Within PET-MAD-S 1.6+D3(BJ) (machine-learned potential), Al2B4N5P [Amm2, no. 38] is found to have an E_form of -0.4 eV atom⁻¹.
AgAlSSe [Cc, no. 9] was studied in PW91, where its me* equals 0.17 m0.
Tm2Co6Ge3 [P-62m, no. 189] was studied in PBE, where its cell volume per atom equals 15 Å³/atom.
Within HSEsol, HfGeO4 [P-421m] is found to have a calculated Eg (direct) of 4.275 eV.
trinickel aluminide (Ni3Al) [Fm-3m, no. 225] was studied in PBEsol, where its Fermi velocity averaged over the Fermi surface equals 2.952 10⁵ m/s.
Within MS2, SnSi4CGe4 [R3m, no. 160] is found to have a density of electronic states g(E) within roughly 0.2 eV on either side of the Fermi level of 0.092 states/eV per atom.
ordered In0.5Al0.5Bi [P3m1, no. 156] (fixed InAlSb2 cell) was studied in PBE, where its average distance from each atom to its closest neighbor equals 2.746 Å and its mean Bi-site bond distance (CN = 4) equals 2.786 Å.
Y2ScAlO6 [P-6m2] (+1% biaxial strain in the (0001) plane, other dimensions held) was studied in r2SCAN, where its E_strain equals 3.038 meV atom⁻¹ and its mean in-plane stress σ∥ (positive = tensile) equals 3.747 GPa.
Within PBE, ScPt3 [Pm-3m, no. 221] (fixed GdPt3 cell) is found to have a calculated E_gap of 0.0 eV.
MgCuO2 [P-6m2, no. 187] ((0001) plane strained biaxially by +2%) was studied in r2SCAN, where its a-axis length equals 3.575 Å, its cell length c equals 4.019 Å, its calculated density equals 4.473 g/cc and its perpendicular strain ε⊥ along the (0001) normal equals -1.239 %.
Cd2SSe [Pmc21] was studied in LDA, where its ΔE relative to the Cm configuration equals -2.342 meV atom⁻¹.
Within PBEsol, Cu2AlGaO4 [Imm2, no. 44] ((001) plane strained biaxially by -1%) is found to have a me* of 0.58 m0.
Within PET-OMat-S (machine-learned potential), Mo3Si [Fm-3m] (remark: without LO-TO splitting) is found to have a highest Γ-point phonon frequency of 287 cm^-1.
MgZnO2 [P3m1] (+1% uniaxial strain along [0001]) was studied in PBEsol, where its a-axis length equals 3.255 Å, its cell length c equals 15.57 Å, its calculated density equals 4.243 g/cc, its average distance from each atom to its closest neighbor equals 1.975 Å, its min. Mg–1NN distance equals 1.963 Å and its maximum first-shell bond length around magnesium equals 1.992 Å.
AlSc2InN4 [I4/mmm, no. 139] was studied in PBEsol (remark: without LO-TO splitting), where its highest Γ-point phonon frequency equals 557 cm^-1.
tetragonal lead titanium oxide [P4mm, no. 99] ((001) plane strained biaxially by +2.4%, remaining dimensions unchanged) was studied in HSE06, where its calculated Eg (direct) equals 3.513 eV.
Hf6NiSb2 [P-62m, no. 189] ((0001) plane strained biaxially by +0.5%) was studied in PBEsol, where its density of electronic states g(E) within roughly 0.2 eV on either side of the Fermi level equals 0.568 states/eV per atom, its E_strain equals 0.732 meV atom⁻¹ and its mean in-plane stress σ∥ (positive = tensile) equals 1.213 GPa.
Within SevenNet-0 (machine-learned potential), ordered SnS1.5Se0.5 [Ima2, no. 46] ((001) plane strained biaxially by +2%) is found to have an E_strain of 3.717 meV atom⁻¹ and a mean in-plane stress σ∥ (positive = tensile) of 1.149 GPa.
A nanosheet of vanadium(III) oxybromide (VOBr) (in-plane εxx = εyy = +4%) was studied in optB86b-vdW+U, where its total magnetic moment per atom equals 0.7 μ_B/atom.
Within GFN1-xTB (tight binding), AlB5P6 [Cm, no. 8] is found to have a directionally averaged hole effective mass (harmonic mean) of 0.237 m0.
Within LDA, CaF2-type nickel disilicide is found to have a B0 of 165 GPa.
Within LDA, ScGd [Pm-3m, no. 221] (remark: not the ground state) is found to have an E_form of 0.1 eV atom⁻¹.
Within PBE+D4, ordered AlP0.5As0.5 [R3m, no. 160] (under uniaxial strain of -1% in the [1-100] direction) is found to have a cell volume per atom of 21 Å³/atom.
ZnInPS [R3m] was studied in PBEsol (remark: without LO-TO splitting), where its highest Γ-point phonon frequency equals 342 cm^-1.